Calculated properties

compound	space group	case	theory	change of net moment [μB]
orthorhombic CuFeO(PO4)	Pnma	Va(O)[0], O-rich growth conditions, 4c site at fractional coordinates (0.42, 0.25, 0.37)	r²SCAN+U	0.0
zinc orthosilicate-II	-	Va(Si)[0], Si-rich	r²SCAN	0.0
triple perovskite barium nickel niobate	-	Va(Ni)[0], Ni-rich	r²SCAN+U	0.2
monoclinic TiVO4	C2/m	Va(O)[0], Wyckoff 4i, x = 0.13, y = 0, z = 0.51, oxygen-rich growth	r²SCAN+U	2